| compound | symmetry | system | method | strain energy [meV atom⁻¹] | average in-plane normal stress (+ tensile, − compressive) [GPa] |
|---|---|---|---|---|---|
| orthorhombic MoW₃GeSi₇ | Amm2 | ε_biax = +1.5% in the (010) plane | PET-OMat-S (machine-learned potential) | 7.627 | 5.781 |